Calculated properties

- CoNiPt2 (P-1): r²SCAN density of states within about 0.4 eV of the Fermi level 0.864 states/eV per atom, spin polarisation near the Fermi level -63.00 %, largest spin moment on one atom 2.210 μB, energy of mixing from NiPt and CoPt in the C2/m structure -10.05 meV/atom
- WSiGe (Amm2): LAK density of states within about 0.4 eV of the Fermi level 0.320 states/eV per atom
- La5Pd2Au (I4/mcm), neutral La vacancy (12-fold site), 32-atom cell: r²SCAN density of states within about 0.4 eV of the Fermi level 1.092 states/eV per atom
- LaNiGe3 (I4mm), Al incorporated on the Ge sublattice (5-fold site), 1/15 substitution: TM density of states within about 0.4 eV of the Fermi level 0.306 states/eV per atom
- AlGa7B16 (P6/mmm): OFR2 density of states within about 0.4 eV of the Fermi level 0.160 states/eV per atom
- A15 Mo3Si (Pm-3n), Nb substituting for Si, 25% Nb: r²SCAN density of states within about 0.4 eV of the Fermi level 0.527 states/eV per atom
- Nb2Mo2S7Se (Pm), Br substituting for S (site 2 of 7), 1 in 14: HSE06+D3(BJ) density of states within about 0.4 eV of the Fermi level 0.249 states/eV per atom
- BaCo2Ga9 (P6/mmm): PBEsol density of states within about 0.4 eV of the Fermi level 0.224 states/eV per atom
- Ti5Te4 (I4/m), Co incorporated on the Ti sublattice (7-fold site), 1/15 substitution: LDA density of states within about 0.4 eV of the Fermi level 0.988 states/eV per atom
- chromium metal (Pm-3n), substitutional Ru impurity (12-fold site), 1/32 substitution: LDA density of states within about 0.4 eV of the Fermi level 0.921 states/eV per atom
- orthorhombic lanthanum cuprate, N incorporated on the O sublattice (6-fold site), 1/16 substitution: r²SCAN density of states within about 0.4 eV of the Fermi level 0.169 states/eV per atom
- HfCrAs (P31m): PBEsol density of states within about 0.4 eV of the Fermi level 0.749 states/eV per atom
- theta-Al2Cu (I4/mcm), Li incorporated on the Al sublattice, Li doping level: 3.12%: PBEsol density of states within about 0.4 eV of the Fermi level 0.335 states/eV per atom
- In6Se3S5 (R3m): HSE06 density of states within about 0.4 eV of the Fermi level 0.289 states/eV per atom
- WMoIr3Co3 (P-6m2), neutral Co monovacancy, 24 atoms/cell: optB88-vdW density of states within about 0.4 eV of the Fermi level 0.805 states/eV per atom, spin polarisation near the Fermi level -0.06 %, largest spin moment on one atom 0.482 μB
- Au8In3 (C2/m), neutral H interstitial, 33 atoms/cell: PBEsol density of states within about 0.4 eV of the Fermi level 0.276 states/eV per atom